Computed values

| Formula | Symmetry | Method | Result |
|---|---|---|---|
| ordered BeTe<sub>0.5</sub>Se<sub>0.5</sub> | Pna2<sub>1</sub>, orthorhombic | Boltzmann equation in r²SCAN | fraction of the phonon thermal conductivity carried by interband tunneling at 300 K (r2SCAN BTE) 0.00 %; κ<sub>L</sub> anisotropy (max/min) at 300 K from the r²SCAN phonon BTE 1.13; smallest eigenvalue of the κ<sub>L</sub> tensor at 300 K (r2SCAN-BTE) 32.77 W/m·K; mean relative phonon linewidth at 300 K (BTE, r2SCAN) 0.30 %; Tr(κ<sub>L</sub>)/3 (r2SCAN, T = 300 K) 34.4 W/m·K |
| CaIn<sub>2</sub>Se<sub>4</sub> | Cccm, orthorhombic | Boltzmann equation in r²SCAN+rVV10 | fraction of the phonon thermal conductivity carried by interband tunneling at 300 K (r2SCAN BTE) 11.74 %; κ<sub>L</sub> anisotropy (max/min) at 300 K from the r²SCAN phonon BTE 2.20; smallest eigenvalue of the κ<sub>L</sub> tensor at 300 K (r2SCAN-BTE) 0.89 W/m·K; mean relative phonon linewidth at 300 K (BTE, r2SCAN) 3.31 %; mean κ<sub>lat</sub> at T = 300 K obtained by solving the phonon Boltzmann equation with r2SCAN force constants 1.25 W/m·K; r²SCAN+rVV10 κ<sub>l</sub>,avg at T = 300 K and grain size d = 20 nm 0.730 W/m·K |